DFT results

Mo3SnS6Se2 in P3m1, Ge substituting for Sn, 1 in 4; BEEF-vdW (remark: doubtful: it includes the strain energy of another functional's geometry); substitution energy -0.09 eV
monoclinic Rb₂ThCl₂I₄ in C2/m, no. 12, neutral I vacancy defect (Vac_I), 36-atom supercell, referenced to the pure elements; r2SCAN; defect formation energy 3.49 eV
VPt₂SSe₅, neutral Pt vacancy defect (Va_Pt) (next to 6 Se) in a sheet, cell size N_atoms = 27; HSE06; height between the outermost atoms 3.738 Å; mean outward shift of the defect site's first shell of neighbours -0.140 Å; largest shift of a host atom 0.733 Å
Zr₃O, slab model of the (101̄0) surface, ~8 Å thick, outermost O replaced by S; LDA; density of states within about 0.2 eV of the Fermi level 0.741 states/eV per atom
Y3BiTe2 in C2/m, (010) surface, 13.0 Å film; PBEsol; work function 3.08 eV
orthorhombic Rb₄Zn₂PbSn in Amm2, no. 38, neutral Pb-on-Zn antisite defect (Pb_Zn), cell size N_atoms = 32; r2SCAN (remark: doubtful: the moment doesn't fit the electron count, so bands are partly filled on this k-mesh); net spin moment of the cell 1 μB; largest spin moment on one atom 0.197 μB
monoclinic SnGe₄Si in Cm, no. 8; HSE06; shortest distance between two atoms other than H 2.408 Å
rhombohedral Ca₂Pt₃Zn in R3̄m, no. 166, neutral Pt vacancy defect (Vac_Pt), 24-atom supercell, referenced to the pure elements; PBEsol; defect formation energy 2.52 eV